First-principles data

compound	symmetry	system	functional	remark	result
trigonal Sr5Nb4O15	P-3c1, no. 165	-	r2SCAN	-	E_form -3.21 eV per atom
tetragonal Ba3Hf2Se7	I4/mmm, no. 139	-	r2SCAN+rVV10	-	theoretical smallest direct band-gap energy Eg,dir 0.97 eV
tetragonal Al2TeSe2	I4_1md, no. 109	neutral V(Al) defect	r2SCAN	-	total magnetic moment change ΔM upon vacancy formation 1 μ_B
tetragonal CeCuPN	P4/nmm, no. 129	-	r2SCAN	-	bulk modulus B 94 GPa
orthorhombic Sc6CoRu5	Immm, no. 71	(001) surface plane	r2SCAN	-	specific surface energy 1.94 J m⁻²
monoclinic Sc6Te2Se	C2/m, no. 12	(100) surface plane	r2SCAN	-	specific surface energy 0.93 J m⁻²
orthorhombic MnFe2B4	Immm, no. 71	(112) surface plane	r2SCAN	-	specific surface energy 1.98 J m⁻²
cubic Na3GeTaSi3O12	Ia-3, no. 206	ion: Cu, by: interstitial, directions: 1	HSE06 (on a learned potential's structures, which DFT didn't relax again where its forces were small, with any size correction from that potential's own relaxations, and in HSE06's lattice)	here with no correction for the supercell's size	lowest barrier to long-range interstitial Cu migration with the HSE06 hybrid functional 0.857 eV